r2SCAN predicts that MgCdGe (magnesium cadmium germanide) (space group #216) has an energy of mixing from Mg2Ge and Cd2Ge in the Fm-3m structure of -16.81 meV/atom.